r2SCAN+rVV10 run on clean molybdenum (110) surface, tetrakis(dimethylamido)hafnium adsorbed on a full inhibitor layer of butanethiol (bound by BuSH → C4H9S* + ½ H2; 5.9 per nm²), 1.54 nm² supercell finished: shortest distance from the molecule's Hf to an inhibitor's H = 3.46 Å, height of the precursor's Hf above the undisturbed layer's top heavy atom = 4.1 Å, net Bader charge of the adsorbed molecule = 0.02 e
r2SCAN+rVV10 run on clean copper (111) surface, tetrakis(dimethylamido)hafnium adsorbed on a full inhibitor layer of 1-octanethiol (bound by OctSH → C8H17S* + ½ H2; 6.1 per nm²), less one molecule per cell,, 1.48 nm² supercell finished: shortest distance from the molecule's Hf to an inhibitor's H = 3.40 Å, height of the precursor's Hf above the undisturbed layer's top heavy atom = 3.4 Å, net Bader charge of the adsorbed molecule = 0.01 e
r2SCAN+rVV10 run on disordered RuO₂ layer on Ru(0001), with 3.8 OH per nm² (a model of ruthenium's native oxide), tetrakis(dimethylamido)hafnium adsorbed on a full inhibitor layer of aniline (bound by aniline + OH* → C6H6N* + H2O; 3.8 per nm²), less one molecule per cell,, 1.57 nm² supercell (remark: one patch of a glass that a learned potential made) finished: shortest distance from the molecule's Hf to an inhibitor's H = 3.11 Å, height of the precursor's Hf above the undisturbed layer's top heavy atom = -0.2 Å, net Bader charge of the adsorbed molecule = 0.13 e
r2SCAN+rVV10 run on a-HfO₂ (6.7 OH/nm²), tetrakis(tert-butoxo)hafnium adsorbed on a full inhibitor layer of butylphosphonic acid (bound by BuPO3H2 + OH* → PC4H10O3* + H2O; 3.3 per nm²), 1.19 nm² supercell (remark: crowded by its periodic images; one patch of a glass that a learned potential made) finished: shortest distance from the molecule's Hf to an inhibitor's H = 3.31 Å, height of the precursor's Hf above the undisturbed layer's top heavy atom = 2.8 Å, net Bader charge of the adsorbed molecule = 0.02 e
r2SCAN+rVV10 run on wurtzite-type CoO(0001) surface with a bridging OH coverage of 5.7 nm⁻² (model of the native oxide of Co), HfCl4 adsorbed on a full inhibitor layer of butanethiol (bound by BuSH + OH* → C4H9S* + H2O; 5.7 per nm²), 1.40 nm² supercell finished: shortest distance from the molecule's Hf to an inhibitor's H = 2.86 Å, height of the precursor's Hf above the undisturbed layer's top heavy atom = 3.4 Å, net Bader charge of the adsorbed molecule = 0.00 e
r2SCAN+rVV10 run on clean ruthenium (0001) surface, tetrakis(dimethylamido)hafnium adsorbed on a full inhibitor layer of hexanethiol (bound by HexSH → C6H13S* + ½ H2; 5.7 per nm²), 1.57 nm² supercell finished: shortest distance from the molecule's Hf to an inhibitor's H = 3.40 Å, height of the precursor's Hf above the undisturbed layer's top heavy atom = 4.2 Å, net Bader charge of the adsorbed molecule = 0.02 e
r2SCAN+rVV10 run on bare W(110), tetrakis(tert-butoxo)hafnium adsorbed on a full inhibitor layer of ethanol (bound by EtOH → C2H5O* + ½ H2; 6.7 per nm²), less one molecule per cell,, 1.48 nm² cell (remark: the reference layer relaxed to a lower form) finished: shortest distance from the molecule's Hf to an inhibitor's H = 3.48 Å, height of the precursor's Hf above the undisturbed layer's top heavy atom = 4.0 Å, net Bader charge of the adsorbed molecule = 0.01 e
r2SCAN+rVV10 run on amorphous Si₃N₄ film surface with NH₂ and NH site densities of 4.3 and 4.3 nm⁻², respectively, tetrakis(ethylmethylamido)hafnium adsorbed on a full inhibitor layer of acetic acid (bound by AcOH + NH2* → C2H3O2* + NH3; 4.3 per nm²), 1.16 nm² supercell (remark: crowded by its periodic images; one patch of a glass that a learned potential made; the slab has a lower form) finished: shortest distance from the molecule's Hf to an inhibitor's H = 3.29 Å, height of the precursor's Hf above the undisturbed layer's top heavy atom = 2.3 Å, net Bader charge of the adsorbed molecule = 0.02 e